DFT results

LaGe contact on Si(001); r²SCAN with HSE06 band edges; electron barrier: 0.25 eV; hole barrier: 0.87 eV
Fm-3m ErSb(100) on F-43m YPtSb(100); r²SCAN+rVV10 with HSE06 band edges (remark: this method failed a lab check: a barrier's change between two metals on one substrate; 4f levels left out); electron barrier: 0.84 eV; hole barrier: -0.20 eV
single-layer SnS$_{2}$ contacted by Pd(110); r²SCAN+rVV10 with HSE06 band edges (remark: this method failed a lab check: a barrier's change between two contacts, against spectra); electron barrier: 0.39 eV; hole barrier: 2.073 eV
TaNi3 on GaSb(110); r²SCAN with HSE06 band edges (remark: this method failed its lab check); electron barrier: 0.26 eV; hole barrier: 0.28 eV
CrB contact on BP(110); r²SCAN with HSE06 band edges (remark: this method failed its lab check); electron barrier: 1.11 eV; hole barrier: 0.84 eV
LaB$_{6}$ contact on 4H-SiC(0001); r²SCAN with HSE06 band edges (remark: this method failed its lab check); electron barrier: -0.87 eV; hole barrier: 4.00 eV
NiB contact on GaAs(001); r²SCAN with HSE06 band edges (remark: this method failed its lab check); electron barrier: 0.76 eV; hole barrier: 0.47 eV
Li(100) (Im-3m)/CaZnF$_{4}$(001) (I4$_{1}$/a) interface; r²SCAN+rVV10 with HSE06 band edges (remark: this method failed a lab check: a barrier's change between two metals on one substrate); electron barrier: 0.76 eV; hole barrier: 7.07 eV
Ca(111)/LaScO$_{3}$(100) (orthorhombic perovskite structure); r²SCAN+rVV10 with HSE06 band edges; electron barrier: 1.25 eV
ZrIr$_{2}$ contact on diamond(001); r²SCAN with HSE06 band edges (remark: this method failed its lab check); electron barrier: 4.19 eV; hole barrier: 1.10 eV
Pm-3n Cr3Si(110) on F-43m LuNiSb(110); r²SCAN+rVV10 with HSE06 band edges (remark: this method failed a lab check: a barrier's change between two metals on one substrate); electron barrier: 0.29 eV; hole barrier: 0.05 eV
Ca$_{5}$Si$_{3}$ contact on c-BN(001); r²SCAN with HSE06 band edges (remark: this method failed its lab check); electron barrier: 3.15 eV; hole barrier: 2.63 eV
Be contact on 3C-SiC(001); r²SCAN with HSE06 band edges (remark: this method failed its lab check); electron barrier: 0.01 eV; hole barrier: 2.21 eV
Sn in place of Si at the interface of C54-TiSi2(311) on Si(111), 1.3×10¹⁴ per cm²; DFT-HSE06 (remark: an idealized interface; the same calculation in r2SCAN failed its lab check); electron barrier: 0.38 eV; hole barrier: 0.77 eV
Pmmn Ag3Sn(100) on Fm-3m Mg2Ge(111); r²SCAN+rVV10 with HSE06 band edges (remark: this method failed a lab check: a barrier's change between two metals on one substrate); electron barrier: 0.14 eV; hole barrier: 0.28 eV
ScGe contact on H-terminated diamond(110); r²SCAN with HSE06 band edges (remark: this method failed its lab check); electron barrier: 4.90 eV; hole barrier: 0.40 eV
Au contact on AlGaSb$_{2}$(110); r²SCAN with HSE06 band edges (remark: this method failed a lab check: a barrier's change between two contacts on one III–V crystal; this method failed a lab check: a barrier's change between two nitrides or other such compounds on Si or Ge); electron barrier: 0.56 eV; hole barrier: 0.28 eV
NiSi$_{2}$ contact on Si(001), with Ti segregated at the interface; r²SCAN with HSE06 band edges (remark: this method failed its lab check); electron barrier: 0.33 eV; hole barrier: 0.79 eV
Ni$_{4}$B$_{3}$ contact on AlGaN$_{2}$(10-10); r²SCAN with HSE06 band edges (remark: this method failed its lab check); electron barrier: 1.64 eV; hole barrier: 2.54 eV
CuPd(110)/BN(0001) (layered boron nitride structure); r²SCAN+rVV10 with HSE06 band edges; electron barrier: 3.27 eV
PdSn4 on Si(001); r²SCAN with HSE06 band edges (remark: this method failed its lab check); electron barrier: 0.68 eV; hole barrier: 0.44 eV
MoP(10-10) (P-6m2)/AlAs(110) (F-43m) interface; r²SCAN+rVV10 with HSE06 band edges (remark: this method failed a lab check: a barrier's change between two metals on one substrate); electron barrier: 0.74 eV; hole barrier: 1.24 eV
TaSi2 on Si(110), with segregated Cl; r²SCAN with HSE06 band edges (remark: this method failed its lab check); electron barrier: 0.33 eV; hole barrier: 0.79 eV
IrSn contact on Si(001); r²SCAN with HSE06 band edges (remark: this method failed its lab check); electron barrier: 0.62 eV; hole barrier: 0.50 eV
Al contact on InAlAs$_{2}$(001); r²SCAN with HSE06 band edges (remark: this method failed a lab check: a barrier's change between two contacts on one III–V crystal; this method failed a lab check: a barrier's change between two nitrides or other such compounds on Si or Ge); electron barrier: 0.62 eV; hole barrier: 0.74 eV
Fm-3m Pb(110) on Ia-3d Y3Al5O12(110); r²SCAN+rVV10 with HSE06 band edges (remark: this method failed a lab check: a barrier's change between two metals on one substrate); electron barrier: 2.14 eV; hole barrier: 4.10 eV
Au(001) on Sr-ended SrHfO3(101) (orthorhombic perovskite structure); r²SCAN+rVV10 with HSE06 band edges; electron barrier: 3.14 eV
substitutional S on the As site at the Pd(001)/GaAs(001) interface, 1.56×10¹⁴ cm⁻²; DFT-r2SCAN (remark: an idealized interface; this method failed its lab check on Si and Ge); electron barrier: 0.37 eV; hole barrier: 0.59 eV
CuAu(101) on ZnTiO3(0001) (ilmenite structure); r²SCAN+rVV10 with HSE06 band edges; electron barrier: 1.98 eV
Cr(110) on YF3(010) (β-YF3 structure); r²SCAN+rVV10 with HSE06 band edges; electron barrier: 3.16 eV
Rh(111)/CaO(001) (rock salt structure); r²SCAN+rVV10 with HSE06 band edges; electron barrier: 2.78 eV
Fm-3m Ni(100) on R3c LiNbO3(11-20); r²SCAN+rVV10 with HSE06 band edges (remark: this method failed a lab check: a barrier's change between two metals on one substrate); electron barrier: 1.32 eV; hole barrier: 3.72 eV